Computed values

With r²SCAN, we obtain for MoN2W (R3) an electronic DOS in a window of about ±0.4 eV centered on the Fermi energy of 0.443 states/eV per atom.
With LDA, we obtain for Pb substituting for Al in Sc2InAlO6 (R3) (1 in 4) (remark: doubtful: it includes the strain energy of another functional's geometry) a ΔE_sub of 6.83 eV.
Calculations on a neutral Al vacancy (next to 8 Al, 2 Nb and 2 Ta) in TaNbAl6 (C2/m) (24-atom cell, from the pure elements) with PET-OMAD-S (machine-learned potential) yield a defect formation energy of 1.98 eV.
With WC, we obtain for a (1 1 0) slab of AgS3Ta (Cmcm) (9.7 Å film) an E_vac − E_CBM of 5.17 eV.
Calculations on a (1 1 1) slab of Ti (Fm-3m) (14.2 Å film) with vdW-DF-cx yield a calculated energy band gap of 0.00 eV. Experimentally, bulk Ti (hexagonal) has a band gap of 0 eV (a metal, no gap).
Calculations on a neutral missing C atom in cubic CTi2 (24-atom cell) with LDA yield an electronic DOS in a window of about ±0.4 eV centered on the Fermi energy of 0.728 states/eV per atom.
With GGA-PBEsol, we obtain for an atomically thin sheet of AsMn2PS6 (remark: doubtful: the cell and its end members may not have kept one structure) a mixing enthalpy ΔH_mix with respect to MnPS3 and MnAsS3 in the same 2D structure of -37.48 meV/atom.
With LDA, we obtain for a (11-20) slab of CaF6Sr2 (P-3m1) (7.9 Å film) a γ_surf of 0.69 J m⁻².
With GGA-PBE, we obtain for a (0001) slab of Ag3As (P6_3/mmc) (9.6 Å film) an average nearest-neighbour interatomic distance of 2.890 Å, a slab thickness d between the centres of the outermost atoms of 7.188 Å and a shortest interatomic distance d_min of 2.877 Å.
With GGA-PBE, we obtain for an atomically thin sheet of Bi2S3Sb2Te3 a lattice parameter a of 4.183 Å, a b-axis length of 7.278 Å and an out-of-plane distance between the outermost atoms of 7.323 Å.
With r2SCAN+D3(BJ), we obtain for As2K2Sn (C2/c) a calculated maximum gap around the Fermi energy of 1.317 eV and a calculated energy gap between occupied and unoccupied states of 1.317 eV.
With PBE+D3(BJ), we obtain for an atomically thin sheet of epsilon-GaSe (1 layer) an average nearest-neighbour interatomic distance of 2.469 Å, an out-of-plane distance between the outermost atoms of 4.835 Å and a lattice parameter a of 3.776 Å.
With RPBE, we obtain for face-centered cubic Zn an electronic DOS in a window of about ±0.4 eV centered on the Fermi energy of 0.319 states/eV per atom.
Calculations on Au4BiGa2SbSn4 (P-42m) with GGA-PBEsol yield an E_mix (ref. Au2GaSn2Sb and Au2GaSn2Bi, both P-4m2) of -0.392 meV/atom.
With GGA-PBE, we obtain for rutile VO2 (P42/mnm) an electronic DOS in a window of about ±0.2 eV centered on the Fermi energy of 0.473 states/eV per atom, a spin polarisation in the vicinity of the Fermi level of 97.60 % and a largest local magnetic moment (spin contribution) of 1.036 μB.
With WC, we obtain for a (1 0 0) slab of N-melilite (N4O3Si3Y2) (3.8 Å film) an E_vac − E_CBM of 2.25 eV.
With HSEsol, we obtain for a Bi atom occupying a Te lattice site in Cd2SeTe (Pmn2_1) (12.5% Bi) a calculated maximum gap around the Fermi energy of 0.266 eV, a calculated energy gap between occupied and unoccupied states of 0.266 eV, a net spin magnetisation per cell of 0.999 μB and a largest local magnetic moment (spin contribution) of 0.390 μB.
Calculations on Ge5Mg2O8Sn (Pm) with SevenNet-l3i5 (machine-learned potential) yield a frequency of the highest optical mode at Γ in the computed cell of 541.3 cm-1.
With GGA-PBE, we obtain for Al2As4Ga3P (Cm) a lattice parameter a of 20.91 Å, a b-axis length of 4.027 Å, a lattice parameter c of 5.691 Å, a volumetric mass density of 4.275 g/cm³, an average nearest-neighbour interatomic distance of 2.445 Å and an angle between the a and c axes of the conventional cell of 105.8 degrees.
With GGA-PBE, we obtain for a neutral H interstitial in TaW2 (Fmmm) (36-atom cell) an electronic DOS in a window of about ±0.4 eV centered on the Fermi energy of 0.458 states/eV per atom.
With LDA, we obtain for a (1 0 0) slab of FeB-type SiZr (6.9 Å film) (remark: doubtful: it includes the strain energy of another functional's geometry) a γ_surf of 2.65 J m⁻².
With LDA, we obtain for Pd4Te5Se3 (R3) a volume per atom of 21.5 Å^3/atom.
With GGA-PBE, we obtain for a (11-20) slab of 2H-Ag (7.2 Å film) (remark: doubtful: it includes the strain energy of another functional's geometry) a γ_surf of 0.89 J m⁻². Measurements on Ag (Fm-3m) find a mean surface energy of 1.14 J/m² (crystal-vapor).
Calculations on CrO4Y (I4_1/a) with GGA-PBEsol yield a calculated energy band gap of 0.00 eV.
Calculations on Ge2SbV (R3m) with PET-MAD-S 1.6 (machine-learned potential) yield a volume per atom of 19.8 Å^3/atom.
Calculations on Te (Pm-3m) with PW91 yield an electronic DOS in a window of about ±0.2 eV centered on the Fermi energy of 0.577 states/eV per atom and an average Fermi velocity of 15.53 10⁵ m/s.
Calculations on a (11-20) slab of PbSSeSn (P3m1) (4.1 Å film) with r²SCAN (remark: doubtful: it includes the strain energy of another functional's geometry) yield a γ_surf of 0.16 J m⁻².
Calculations on Hf2GeSiO8 (C2/m) with GGA-PBEsol yield an orientationally averaged effective hole mass (harmonic average) of 1.687 m0.
Calculations on a sheet of VSe2 (P-3m1) (4 layers) with PBE+D3(BJ) yield a net magnetic moment μ of 0.16 μ_B/atom.
Calculations on a (1 0 0) slab of InN4ScY2 (I-4m2) (9.6 Å film) with LDA (remark: doubtful: it includes the strain energy of another functional's geometry) yield a γ_surf of 1.17 J m⁻².
With LDA, we obtain for an atomically thin sheet of S2Se4Sn3 (R3) (1 layer) (remark: doubtful) an E_vac − E_CBM of 5.79 eV.
With GGA-PBE, we obtain for a Ge atom occupying an Al lattice site in AlB2GaW2 (C2) (1 in 5) an electronic DOS in a window of about ±0.4 eV centered on the Fermi energy of 0.227 states/eV per atom.